Simulation summary

formula  symmetry  system  observed  method  remark  result
Sn5SSe3Te  R3m  on the lattice of Pb5SSe3Te  -  r²SCAN  -  average distance from each atom to its closest neighbor 2.925 Å; average distance from the Sn site to its 6 nearest neighbors 3.117 Å
C₂H₄N₂Te₂  P2₁/c  -  -  rVV10  -  calculated direct band gap 0.959 eV
HgAlSbSe  R3m  -  -  vdW-DF-cx  -  modulus of rigidity (Hill average) 20.44 GPa; VRH-averaged elastic modulus E 54.20 GPa; elastic stiffness c11 79.83 GPa; elastic stiffness c12 36.17 GPa; elastic stiffness c13 34.91 GPa; elastic stiffness c33 96.33 GPa
CuAu-ordered CuGaS₂  P-4m2  -  CuGaS2 (I-42d): electron mass = 0.13 m_e (phase-shift-difference)  WC  -  effective mass of electrons 0.13 m_e
CaFeIrGe₂  I-4m2  (100) in-plane biaxial strain of +1.5%  -  PBEsol+DMFT  -  largest paramagnetic-state d-shell local moment at long times 1.450 μB; largest instantaneous d-shell magnetic moment 2.148 μB; mass enhancement factor 2.498
PtCo4Ni3  Pmm2  -  -  HSE06  -  calculated electronic band gap 0.00 eV
UIrSi  Pnma  (001) in-plane biaxial strain of +1.5%  -  HSE06  -  calculated electronic band gap 0.00 eV
BaHgP  P63/mmc  -  -  GGA-PBEsol  -  average DOS within approximately ±0.2 eV of the Fermi level 0.821 states/eV per atom
Pd₆NiAg  P4/mmm  -  -  EAM (force field)  -  modulus of rigidity (Hill average) 46.31 GPa; VRH-averaged elastic modulus E 127.7 GPa; elastic stiffness c11 212.6 GPa; elastic stiffness c12 161.8 GPa; elastic stiffness c13 157.7 GPa; elastic stiffness c33 207.5 GPa
C₅H₅ClIN  P2₁/m  -  -  r²SCAN+D3(BJ)  doubtful  effective mass of electrons 2.72 m_e
Hf₃ZrC₂  Pm  -  -  r²SCAN  -  average DOS within approximately ±0.2 eV of the Fermi level 0.557 states/eV per atom
Cd₂Be₄Se₃Te₃  P3m1  (0001) in-plane biaxial strain of +0.8%  -  r²SCAN  -  total energy per atom referenced to zero strain 0.910 meV/atom; mean in-plane normal stress in the tension-positive convention 0.851 GPa
SrTl₂P₂  P6₃/mmc  -  -  LAK  -  E_f -0.38 eV per atom
Al₃N₂As  I-4m2  -  -  PET-OMAD-S (machine-learned potential)  -  bulk modulus K 136 GPa
LaPd₄Al₃  C2/m  (0001) in-plane biaxial strain of +2%  -  r²SCAN  -  a-axis length 7.575 Å; b-axis length 4.373 Å; unit-cell parameter c 9.084 Å; crystal density 7.416 g/cm³; average distance from each atom to its closest neighbor 2.623 Å; smallest first-neighbour distance of lanthanum 3.168 Å
WGaF₆  F-43m  -  -  PBEsol+SOC  -  average DOS within approximately ±0.2 eV of the Fermi level 1.285 states/eV per atom
Zr₂TiSn₂Se₁₀  P3m1  -  -  MVS  -  direction-averaged hole mass mh (harmonic mean) 0.224 m_e
CaNiN  P4/mmm  +0.8% uniaxial strain along [001]  -  r²SCAN  -  a-axis length 3.562 Å; unit-cell parameter c 3.540 Å; crystal density 4.170 g/cm³; average distance from each atom to its closest neighbor 2.020 Å; smallest first-neighbour distance of calcium 2.518 Å; d_max from Ca to its first coordination shell 2.518 Å
Ag₂MoBr₆  R-3  uniaxial strain ε = +0.5% along [11-20]  -  r²SCAN+rVV10  -  volume per atom 27.0 Å^3/atom
CaMnRuSi₂  I-4m2  spin spiral with a rotation angle of 120°  -  r²SCAN  -  net magnetic moment μ 0.00 μ_B/atom
UCd₂O₅  C2/c  (001) in-plane biaxial strain of +3%  -  r²SCAN  doubtful: two programs disagree under PBEsol  direction-averaged hole mass mh (harmonic mean) 2.088 m_e
Pb₂SnNbO₆  P4/mmm  -  -  MACE-MPA-0 (machine-learned potential)  -  lowest Γ-point phonon frequency excluding acoustic modes (imaginary reported as negative) -83.27 1/cm
CaMgTi₂O₆  Pmn2₁  -  -  r²SCAN  -  a-axis length 7.493 Å; b-axis length 5.402 Å; unit-cell parameter c 5.213 Å; crystal density 4.031 g/cm³; average distance from each atom to its closest neighbor 1.989 Å
As2TeSeBr2  Cm  -  -  PET-OMat-S (machine-learned potential)  doubtful: it includes the strain energy of another functional's geometry  E_f -0.20 eV per atom
PdNi₂B  Cmcm  (001) in-plane biaxial strain of -1%  -  WC  -  average DOS within approximately ±0.2 eV of the Fermi level 0.626 states/eV per atom
NiAs-type IrSn  P6₃/mmc  (11-20) in-plane biaxial strain of +1.5%  -  BEEF-vdW  -  calculated electronic band gap 0.00 eV
DyCuPb  F-43m  -  -  MACE-MPA-0 (machine-learned potential)  -  bulk modulus K 72 GPa
Sc₆GaSi  P-6m2  -  -  r²SCAN  -  reflectance at 589 nm 57.45 %; real part of the complex refractive index at 589 nm 2.467; k at 589 nm 3.343; real part of the complex refractive index at 193 nm 1.363; k at 193 nm 2.390
LaNiRuGe₂  I-4m2  -  -  GGA-PBEsol  without LO-TO splitting  highest phonon wavenumber at q = 0 (without LO–TO splitting) 282 1/cm
MgCd₂Te₃  Cc  -  -  HSE06  -  calculated direct band gap 2.087 eV; direction-averaged hole mass mh (harmonic mean) 0.299 m_e
Pb₄GaNbO₈  Cmmm  at p = 2 GPa  -  MACE-MPA-0+D3(BJ) (machine-learned potential)  -  volume per atom 14.4 Å^3/atom
TaVW6  Cmmm  -  -  GGA-PBEsol  -  bulk modulus K 293 GPa